Simulation summary

1. TaPtCoAl (space group P4mm): GGA-PBEsol (remark: without LO-TO splitting) highest optical phonon frequency at Γ 354 1/cm
2. SrIr2As2 (space group I4/mmm): HSE cell volume per atom 19.9 Å³ per atom
3. MgCdZn₂S₄ (magnesium cadmium zinc sulfide) (space group No. 121), +1.5% strain along the [110] axis, no transverse cell relaxation: r²SCAN εs 8.3
4. O₅SrTeZn (space group No. 15): HSE calculated band gap Eg 3.69 eV
5. TiRhPt intermetallic (space group No. 44): HSE lowest ω_opt(Γ) (< 0 if imaginary) 83.74 1/cm
6. CuOSeY (space group No. 129): SevenNet-l3i5 (machine-learned potential) bulk elastic modulus 86 GPa
7. Co₄CuAgAl₄ intermetallic (space group No. 6): PBEsol+DMFT largest persistent d-electron local moment in the paramagnet 0.475 μ_B, maximum instantaneous local moment of a d shell 1.482 μ_B, quasiparticle mass enhancement 1.692
8. MnP-type vanadium monosulfide: r²SCAN (remark: without LO-TO splitting) highest optical phonon frequency at Γ 405 1/cm
9. SrCdO₂ (strontium cadmium oxide) (space group No. 62): HISS calculated band gap Eg 2.74 eV
10. LaCuAu₂ intermetallic (space group No. 139): HSE near-Fermi-level density of states (DOS, window half-width ≈ 0.2 eV) 0.432 states/eV per atom, average Fermi velocity 7.208 10⁵ m/s
11. Nb2FePtSn2 (space group I-42d), +3% biaxial strain in the (100) plane: PET-OMat-S (machine-learned potential) (remark: without LO-TO splitting) highest optical phonon frequency at Γ 246 1/cm
12. Na2InBiIBr5 (space group P1): MS-B86bl (remark: doubtful) CBM effective mass 0.66 mₑ
13. AgCl₆CsFrGa (space group No. 216): r²SCAN ΔEf -1.61 eV/atom
14. In₄SSb₄Zn (space group No. 160): r²SCAN lowest ω_opt(Γ) (< 0 if imaginary) -25.34 1/cm
15. NaScSe₂ (sodium scandium selenide) (space group No. 166): r²SCAN ΔEf -1.85 eV/atom
16. calcium metaniobate (CaNb₂O₆) (space group No. 12): GGA-PBEsol εs 15.9 [observed: CaNb2O6 (Pbcn): static permittivity = 22.8 (298 K, component 11, at 5-500 kHz)]